{"formula": "berlinite (AlPO4)", "case": "O-site N, 6c site (0.16, 0.74, 0.78)", "xc": "r2SCAN with HSE06 band edges", "number of unpaired spins in charge state +1": 2, "number of unpaired spins in charge state 0": 1, "number of unpaired spins in charge state -1": 0.00}
{"formula": "Li2CN2", "sg": "I4/mmm, #139", "case": "native N interstitial", "xc": "r2SCAN with HSE06 band edges", "number of unpaired spins in charge state +1": 0.00, "number of unpaired spins in charge state 0": 1, "number of unpaired spins in charge state -1": 0.00, "number of unpaired spins in charge state -2": 1}
{"formula": "ordered Sc0.25Ga0.75N", "sg": "Cm, #8", "case": "Ga antisite on the Sc site", "xc": "r2SCAN with HSE06 band edges", "remark": "Its formation energy is below zero at every Fermi level, so either the crystal takes up this defect in bulk, or a competing phase that would limit it isn't listed", "number of unpaired spins in charge state +1": 1, "number of unpaired spins in charge state 0": 0.00}
{"formula": "Sm2Ti2O5S2", "sg": "I4/mmm, #139", "case": "S antisite on the O site, on the 2a site, fractional coordinates 0, 0, 0", "xc": "r2SCAN with HSE06 band edges", "number of unpaired spins in charge state +1": 1, "number of unpaired spins in charge state 0": 0.00}
{"formula": "Ba2(BO3)Br", "sg": "P-3m1, #164", "case": "Ba vacancy defect, Wyckoff 2d, x = 1/3, y = 2/3, z = 0.07", "xc": "r2SCAN with HSE06 band edges", "remark": "further charges may be stable", "number of unpaired spins in charge state -1": 1, "number of unpaired spins in charge state -2": 0.00}
{"formula": "BaMg5As4 (barium magnesium arsenide)", "sg": "P-3m1, #164", "case": "As vacancy defect, Wyckoff 2d, x = 1/3, y = 2/3, z = 0.39", "xc": "r2SCAN with HSE06 band edges", "remark": "further charges may be stable", "number of unpaired spins in charge state +3": 0.00, "number of unpaired spins in charge state +2": 1, "number of unpaired spins in charge state +1": 0.00}
{"formula": "TlCuThSe3 (thallium copper thorium selenide)", "sg": "Cmcm, #63", "case": "Th vacancy defect", "xc": "r2SCAN+rVV10 with HSE06 band edges", "remark": "further charges may be stable", "number of unpaired spins in charge state +2": 0.00, "number of unpaired spins in charge state 0": 0.00, "number of unpaired spins in charge state -1": 3, "number of unpaired spins in charge state -2": 2, "number of unpaired spins in charge state -3": 1, "number of unpaired spins in charge state -4": 0.00}
{"formula": "Ca2AgBiS4 (calcium silver bismuth sulfide)", "sg": "Fmm2, #42", "case": "Ca-site Li", "xc": "r2SCAN with HSE06 band edges", "remark": "further charges may be stable", "number of unpaired spins in charge state 0": 1, "number of unpaired spins in charge state -1": 0.00}
{"formula": "Ga2TeS2", "sg": "Cc, #9", "case": "S-site N, on the 4a site, fractional coordinates 0.03, 0.41, 0.11", "xc": "r2SCAN+rVV10 with HSE06 band edges", "remark": "further charges may be stable", "number of unpaired spins in charge state 0": 1, "number of unpaired spins in charge state -1": 0.00}
{"formula": "PtF4 (platinum fluoride)", "sg": "Fdd2, #43", "case": "F-site S, 16b (0.12, 0.09, 0.26)", "xc": "r2SCAN with HSE06 band edges", "number of unpaired spins in charge state +1": 0.00, "number of unpaired spins in charge state 0": 1}
{"formula": "Li4WO5", "sg": "P-1", "case": "Cl on O's site, site 2i at 0.28 0.01 0.25", "xc": "r2SCAN with HSE06 band edges", "remark": "further charges may be stable", "number of unpaired spins in charge state +1": 0.00, "number of unpaired spins in charge state 0": 1, "number of unpaired spins in charge state -1": 0.00}
{"formula": "GeSeS", "sg": "P2_1/c, #14", "case": "Ge-site Sb", "xc": "r2SCAN+rVV10 with HSE06 band edges", "number of unpaired spins in charge state +1": 0.00, "number of unpaired spins in charge state 0": 1, "number of unpaired spins in charge state -1": 0.00}
{"formula": "ordered InAs0.75P0.25", "sg": "Pmm2, #25", "case": "P antisite on the In site, on the 1a site, fractional coordinates 0, 0, 0", "xc": "r2SCAN+rVV10 with HSE06 band edges", "remark": "further charges may be stable", "number of unpaired spins in charge state +2": 0.00, "number of unpaired spins in charge state +1": 1}
{"formula": "CaFe2O4-type SrSc2O4", "case": "Sr antisite on the Sc site, 4c site (0.07, 0.25, 0.39)", "xc": "r2SCAN with HSE06 band edges", "remark": "further charges may be stable", "number of unpaired spins in charge state 0": 1, "number of unpaired spins in charge state -1": 0.00}
{"formula": "wurtzite-stannite Ag2ZnSiS4", "case": "Zn-site Li", "xc": "r2SCAN with HSE06 band edges", "remark": "further charges may be stable", "number of unpaired spins in charge state 0": 1, "number of unpaired spins in charge state -1": 0.00}
{"formula": "Ag2Ga2TeSe3", "sg": "C2, #5", "case": "Se vacancy defect, 4c site (0.25, 0.23, 0.29)", "xc": "r2SCAN+rVV10 with HSE06 band edges", "number of unpaired spins in charge state +2": 0.00, "number of unpaired spins in charge state 0": 0.00, "number of unpaired spins in charge state -1": 1}